I-exchanged Si(110):H (one H per top Si atom) with 2.4 H per nm² converted to I, removal of one surface atom as SiI(g), 1.25 nm² cell; HSE06//r2SCAN+rVV10 (remark: not checked against measurements; an upper bound); E_removal (easiest site found, any ligands from the surface) 5.42 eV
initially clean Ge(100)-p(2×2) with buckled dimers after adsorption of 7.8 Cl atoms per nm², removal of one surface atom as GeCl4(g), 1.28 nm² cell; RPBE//r2SCAN+rVV10 (remark: not checked against measurements; a rebuilt layer, which a real surface needn't reach; an upper bound); E_removal (easiest site found, any ligands from the surface) 0.55 eV
4H-SiC(0001), with one H on each top Si atom, after replacing 3.1 H per nm² by Cl, removal of one surface atom as SiCl(g), 0.98 nm² cell; HSE06//r2SCAN+rVV10 (remark: not checked against measurements; an upper bound; on the hexagonally stacked one of this polytype's two terraces); E_removal (easiest site found, any ligands from the surface) 9.35 eV
tetragonal SrTiO3(001) surface with SrO termination, bare to begin with, plus 9.9 adsorbed HF per nm², removal of one surface atom as H2O(g), 1.21 nm² cell; rev-vdW-DF2//r2SCAN+rVV10 (remark: not checked against measurements; a rebuilt layer, which a real surface needn't reach; an upper bound); E_removal (easiest site found, any ligands from the surface) 0.83 eV